Task: estimate the DFT-HSE06 result for KN3UZn in P2_1/m, No. 11.
Answer: calculated least direct gap 2.40 eV, calculated band gap with spin-orbit coupling 2.22 eV and calculated least direct gap with spin-orbit coupling 2.26 eV

Q: What does DFT-HSE06 give for C14H9Cl2NO in P2_1, No. 4?
A: The calculated least direct gap is 4.59 eV and the calculated band gap with spin-orbit coupling is 4.57 eV.

Task: estimate the DFT-HSE06 result for Ag2O12Te3Ti in C2/m, No. 12.
Answer: calculated least direct gap 2.67 eV, calculated band gap with spin-orbit coupling 2.47 eV and calculated least direct gap with spin-orbit coupling 2.57 eV

Task: estimate the DFT-HSE06 result for MnNi2O6Sb in P1, No. 1.
Answer: calculated least direct gap 2.54 eV and calculated band gap with spin-orbit coupling 2.44 eV

Q: What does DFT-HSE06 give for AmN2O2Si2 in P1, No. 1?
A: The calculated least direct gap is 1.51 eV.

Task: estimate the DFT-HSE06 result for NiO8PdV2 in P-3m1, No. 164.
Answer: calculated least direct gap 2.73 eV

Task: estimate the DFT-HSE06 result for CrF8K2Rb in P2/m, No. 10.
Answer: calculated least direct gap 3.39 eV

Q: What does DFT-HSE06 give for Cu2SnTe3 in Imm2, No. 44?
A: The calculated least direct gap is 0.29 eV and the calculated band gap with spin-orbit coupling is 0.00 eV.

Q: What does DFT-HSE06 give for Br2Cl6Li3Pa in C2/m, No. 12?
A: The calculated least direct gap is 2.61 eV, the calculated band gap with spin-orbit coupling is 2.37 eV and the calculated least direct gap with spin-orbit coupling is 2.37 eV.

Task: estimate the DFT-HSE06 result for vivianite (Fe3(PO4)2·8H2O).
Answer: calculated least direct gap 3.91 eV

Task: estimate the DFT-HSE06 result for Cd3KNaO4 in Cm, No. 8.
Answer: calculated least direct gap 1.73 eV and calculated band gap with spin-orbit coupling 1.73 eV

Q: What does DFT-HSE06 give for C20H14O4 in P-1?
A: The calculated least direct gap is 3.12 eV and the calculated band gap with spin-orbit coupling is 3.12 eV.